Calculated properties

an O vacancy with added 2 H near the interface of amorphous Al2O3 on amorphous InGaZnO4, 1.4 Å into the amorphous Al2O3 from interface 2 by DFT-r2SCAN (remark: one site in one model; a nearby site is lower; a lower state of another sort isn't counted; a lower structure may be missing; the passivant doesn't stay bonded at the defect; includes a wider rearrangement of the stack; an unsure charge correction; not checked against measurements) => passivation reaction energy referenced to H2 molecules, with the Fermi level at mid-gap of amorphous InGaZnO4 (negative = exothermic) -2.45 eV
O dangling bond (backed by one Si) with added H near the interface of SiO2 on Si(001) (model 3), a-SiO2 side of interface 1, d = 5.4 Å by DFT-HSE06 (remark: one site in one model; a lower structure may be missing; this method missed its lab check) => ΔE_pass (molecular H2 reference, E_F at Si midgap, negative if exothermic) -2.49 eV
oxygen-vacancy–hydrogen complex near the amorphous SiO2/amorphous InGaZnO4 interface (model no. 2), a-InGaZnO4 side of interface 2, d = 2.1 Å by DFT-r2SCAN (remark: one site in one model; a lower structure may be missing; the passivant doesn't stay bonded at the defect; its depth differs with its charge; not checked against measurements) => passivation reaction energy referenced to H2 molecules, with the Fermi level at mid-gap of amorphous InGaZnO4 (negative = exothermic) -1.12 eV
near-interfacial C DB (three back bonds to Si) with added H in a stack of SiO2 on (11-20)-face 4H-SiC, 0.9 Å from interface 2, 4H-SiC side by HISS (remark: one site in one model; a lower structure may be missing; the same calculation in HSE06 missed its lab check) => ΔE_rxn of passivation by atom exchange with molecular H2 (< 0 if exothermic, mid-gap Fermi level in 4H-SiC) -2.07 eV
O vacancy with one extra H atom near the interface between (001)-oriented bixbyite In2O3 and an amorphous Al2O3 overlayer, a-Al2O3 side of interface 1, d = 0.1 Å by DFT-HSE06 (remark: one site in one model; a nearby site is lower; a lower state of another sort isn't counted; a lower structure may be missing; the passivant doesn't stay bonded at the defect; not checked against measurements) => ΔE_r (exothermic if negative) for passivation with H2 molecules as the atom source or sink, at ε_F = midgap of In2O3 (bixbyite) -1.69 eV